Computed values

crystal & theory & remark & result \\
\hline
WN (10-10) on top of LaAsTe (001) & r2SCAN+rVV10 & this method failed a lab check: work of separation & interfacial work of separation 1.18 J m-2 \\
Ca3SnO (110) on top of Ge (110) & r2SCAN+rVV10 & - & interfacial work of separation 1.59 J m-2; shortest nearest-neighbor distance across the interface 2.86 Å; interface dipole Δ -2.18 eV \\
KYS2 (0001) on top of tetragonal BaTiO3 (100), coincidence cell 3 & r2SCAN+rVV10 & - & interfacial work of separation 0.561 J m-2; shortest nearest-neighbor distance across the interface 2.72 Å; interface dipole Δ -2.34 eV \\
CuAl2 (110) on top of Y2SiO5 (11-1) & r2SCAN+rVV10 & this method failed a lab check: work of separation & interfacial work of separation 1.34 J m-2 \\
P63mc CdSe(0001)A on R-3 ZnGeO3(0001) & r2SCAN+rVV10 & - & interfacial work of separation 0.761 J m-2; shortest nearest-neighbor distance across the interface 2.44 Å; interface dipole Δ 0.272 eV \\
Y5Si3 (10-10) on top of HgCdO2 (100) & r2SCAN+rVV10 & this method failed a lab check: work of separation & interfacial work of separation 4.29 J m-2 \\
Mo (111) on top of Au (111) & r2SCAN+rVV10 & - & interfacial work of separation 3.42 J m-2; shortest nearest-neighbor distance across the interface 2.71 Å; contact potential difference (CPD) -1.26 eV \\
Au (111) on top of MgPSe3 (0001) & r2SCAN+rVV10 & this method failed a lab check: work of separation & interfacial work of separation 0.472 J m-2 \\
cubic ZrO2 (111) on top of As2Te3 (001) & r2SCAN+rVV10 & - & interfacial work of separation 0.297 J m-2; shortest nearest-neighbor distance across the interface 2.74 Å; interface dipole Δ 0.133 eV \\
Bi2TeO6 (110) on top of RbErO2 (10-11) & r2SCAN+rVV10 & - & interfacial work of separation 0.966 J m-2; shortest nearest-neighbor distance across the interface 2.19 Å; interface dipole Δ 2.06 eV \\
MgPd (111) on top of Pd13Te3 (111) & r2SCAN+rVV10 & - & interfacial work of separation 3.42 J m-2; shortest nearest-neighbor distance across the interface 2.63 Å; contact potential difference (CPD) -1.25 eV \\
SrTiO3 (100) on top of CdZnTe2 (001) [zincblende (100)], coincidence cell 2 & r2SCAN+rVV10 & - & interfacial work of separation 0.733 J m-2; shortest nearest-neighbor distance across the interface 1.91 Å; interface dipole Δ -2.37 eV \\
PbSe (111) on top of Mg4Nb2O9 (0001) & r2SCAN+rVV10 & - & interfacial work of separation 0.779 J m-2; shortest nearest-neighbor distance across the interface 2.59 Å; interface dipole Δ 0.732 eV \\
ZrIr3 (100) on top of CdZnTe2 (001) [zincblende (100)] & r2SCAN+rVV10 & this method failed a lab check: work of separation & interfacial work of separation 2.51 J m-2 \\
MgI2 (0001) on top of Ge (111), coincidence cell 2 & r2SCAN+rVV10 & - & interfacial work of separation 0.253 J m-2; shortest nearest-neighbor distance across the interface 3.64 Å; interface dipole Δ -0.565 eV \\
Cs2HgO2 (001) on top of InAs (110), coincidence cell 3 & r2SCAN+rVV10 & - & interfacial work of separation 0.160 J m-2; shortest nearest-neighbor distance across the interface 3.67 Å; interface dipole Δ -1.10 eV \\
CuCl (110) on top of ScAlO3 (001) & r2SCAN+rVV10 & - & interfacial work of separation 0.962 J m-2; shortest nearest-neighbor distance across the interface 1.89 Å; interface dipole Δ 0.965 eV \\
P-3m1 SrMg2Sb2(0001) on P-3m1 La2O3(0001) & r2SCAN+rVV10 & - & interfacial work of separation 1.09 J m-2; shortest nearest-neighbor distance across the interface 2.02 Å; interface dipole Δ 0.597 eV \\
Fm-3m Ag(100) on P4/nmm BaHfN2(001) & r2SCAN+rVV10 & this method failed a lab check: work of separation & interfacial work of separation 0.863 J m-2 \\
Pmmn CrSBr(001) on Fd-3m Ge(110) & r2SCAN+rVV10 & - & interfacial work of separation 0.254 J m-2; shortest nearest-neighbor distance across the interface 3.49 Å; interface dipole Δ 0.948 eV \\
PdAs2 (100) on top of PtGeSe (010) & r2SCAN+rVV10 & this method failed a lab check: work of separation & interfacial work of separation 1.97 J m-2 \\
Ba2MgWO6 (110) on top of ZnSe (110) & r2SCAN+rVV10 & - & interfacial work of separation 0.646 J m-2; shortest nearest-neighbor distance across the interface 1.96 Å; interface dipole Δ -1.15 eV \\
Ba2In2O5 (100) on top of CaCl2 (010) & r2SCAN+rVV10 & - & interfacial work of separation 1.24 J m-2; shortest nearest-neighbor distance across the interface 2.13 Å; interface dipole Δ -0.993 eV \\
P-6m2 WN(10-12) on Fm-3m Au(100), fit 4 & r2SCAN+rVV10 & - & interfacial work of separation 3.67 J m-2; shortest nearest-neighbor distance across the interface 2.79 Å; contact potential difference (CPD) -0.763 eV \\
I4/mcm Ta5Ge3(101) on Fdd2 Ag2O3(010) & r2SCAN+rVV10 & this method failed a lab check: work of separation & interfacial work of separation 9.22 J m-2 \\
Pnma Co2Si(101) on P63/mmc BN(0001) & r2SCAN+rVV10 & this method failed a lab check: work of separation & interfacial work of separation 0.587 J m-2 \\
Cu2WS4 (001) on top of SrTiO3 (100) & r2SCAN+rVV10 & - & interfacial work of separation 0.458 J m-2; shortest nearest-neighbor distance across the interface 2.82 Å; interface dipole Δ -0.824 eV \\
NbRu (101) on top of BAs (100) & r2SCAN+rVV10 & this method failed a lab check: work of separation & interfacial work of separation 3.31 J m-2 \\
La2O2S (01-11) on top of TiO2 (100) [P42/mnm] & r2SCAN+rVV10 & - & interfacial work of separation 0.750 J m-2; shortest nearest-neighbor distance across the interface 1.71 Å; interface dipole Δ -1.10 eV \\
Re (0001)/Ta2O5 (110) interface & r2SCAN+rVV10 & this method failed a lab check: a work of adhesion's change between two substrates & interfacial work of separation 1.50 J m-2; Wad (capped at 2γ_metal) 1.50 J m-2; angle of contact 122 ° \\
GaP (110) on top of cubic La2O3 (110) & r2SCAN+rVV10 & - & interfacial work of separation 1.51 J m-2; shortest nearest-neighbor distance across the interface 1.88 Å; interface dipole Δ 3.14 eV \\
Pt2Si (112) on top of rhombohedral MoS2 (0001) & r2SCAN+rVV10 & this method failed a lab check: work of separation & interfacial work of separation 0.652 J m-2 \\